Calculated properties

Crystal  Symmetry  System  Functional  Remark  Result  experiment
tin telluride SnTe2  I-42d  -  DFT (r2SCAN)  -  D_calc 5.17 g/cm^3; formation energy ΔEcp relative to the most competing phases 30 meV atom⁻¹; atomisation energy per atom 2.75 eV per atom  -
BeBaSiO4  Cm  -  DFT (r2SCAN)  -  magnetization M 0.00 μB per atom  -
lithium barium niobium nitride Li3Ba2NbN4  C2/c  -  r2SCANh  -  ΔHf -0.99 eV per atom  -
cubic spinel In2CdO4  -  -  DFT (r2SCAN)  -  modulus of elasticity in shear 48 GPa; tensile modulus 129 GPa  -
magnesium manganese fluoride Mg2MnF6  P4_2/mnm  temperature: 300, grain: 20  Boltzmann equation in r2SCAN+U+rVV10  -  r2SCAN+U BTE mode-averaged phonon linewidth normalized by frequency at 300 K 1.82 %; κC/(κP + κC) at T = 300 K (r2SCAN+U phonon BTE) 7.94 %  -
LiPd3In4  Im-3m  -  DFT (r2SCAN)  -  magnetization M 0.00 μB per atom  -
Sr6CuAg intermetallic  P-31c  -  DFT (r2SCAN)  -  lowest principal value of ρe-ph at 300 K from the r2SCAN functional 62.61 μΩ·cm  -
AcMgPb intermetallic  I4/mmm  -  DFT (r2SCAN)  the magnetic order is undecided  magnetization M 0.06 μB per atom  -
strontium chromium sulfide Sr3CrS5  P6_3/mcm  -  DFT (r2SCAN)  -  ΔHf -1.83 eV per atom  -
strontium lead nitride Sr9Pb3N2  P-3m1  (01-12) surface plane  DFT (r2SCAN)  -  γ_surf 0.66 J/m2  -
Mo3B2  P4/mbm  -  DFT (r2SCAN)  -  D_calc 9.04 g/cm^3; formation energy ΔEcp relative to the most competing phases 19 meV atom⁻¹; atomisation energy per atom 6.24 eV per atom; electronic density of states at the Fermi level N(EF) 0.47 per eV per atom  density = 9.07 g/cm³ (tetragonal, theoretical density)
AlScCO  R-3m  temperature: 300  derived from AMSET without the carriers' screening of phonons (r2SCAN's bands fitted to HSE06's, with spin-orbit coupling), and from the phonons' Boltzmann equation (r2SCAN)  -  peak n-type ZT at 900 K with the lattice thermal conductivity scaled from 300 K 0.324  -